DFT results

amorphous Hf0.5Zr0.5O2 on amorphous SiO2, Zr atom (bonded to 7 O at 2.04 to 2.79 Å; 3.7 Å into the amorphous Hf0.5Zr0.5O2 from the interface) in a stack
functional: PBEsol ΔSCF on HSE06 geometries
remark: atoms' shifts narrowly missed their lab check; one small model of the interface
core-level Zr 3d binding-energy shift (relative to the mean line inside the amorphous Hf0.5Zr0.5O2): 0.36 eV
initial-state part of the Zr 3d shift (relative to the mean line inside the amorphous Hf0.5Zr0.5O2): 0.36 eV
final-state (screening) part of the Zr 3d shift (relative to the mean line inside the amorphous Hf0.5Zr0.5O2): 0.00 eV

HfZrO4 (Pc), vacancy of O next to interstitial H, polar orthorhombic phase, Hf and Zr in alternate (001) planes, charge +1, on the O site with 2 Hf at 2.04 to 2.14 Å and 1 Zr at 2.17 Å, atom: Zr with 6 O at 2.03 to 2.23 Å and 1 H at 2.26 Å, 2.3 Å from the defect
functional: HSE06 ΔSCF on r2SCAN geometries
remark: such values missed their lab check, which had only other elements; the H fills the vacancy
core-level Zr 3d binding-energy shift (relative to the perfect crystal): 0.15 eV